Computed values

With DFT-r2SCAN, we obtain for La6RhIr3 (space group No. 11) a calculated Eg (with SOC) of 0.00 eV.
With DFT-HSE06, we obtain for Y6As2Te3S (space group C2/m) a calculated Eg (with SOC) of 0.00 eV.